Simulation summary

PET-MAD-S 1.6 (machine-learned potential) gives rock-salt PbS (+0.8% uniaxial strain along [001]) a ΔE vs. the undeformed cell of 0.624 meV/atom and a σ (uniaxial, tension positive) of 0.939 GPa.

PET-OMAD-S (machine-learned potential) predicts that Sr2ZnS3 (Pnma) (+2.4% biaxial strain in the (001) plane, other dimensions held) has a ΔE vs. the undeformed cell of 9.313 meV/atom and an average in-plane stress (tensile positive) of 2.543 GPa.

GFN1-xTB (tight binding) predicts that brookite TiO2 (Pbca) (+1.8% shear strain between [010] and [001]) has a ΔE vs. the undeformed cell of 0.597 meV/atom and a stress in shear of 1.103 GPa.

MACE-MPA-0 (machine-learned potential) gives Ti5Ge3 (P63/mcm) (+1% biaxial strain in the (0001) plane) a ΔE vs. the undeformed cell of 3.171 meV/atom and an average in-plane stress (tensile positive) of 3.111 GPa.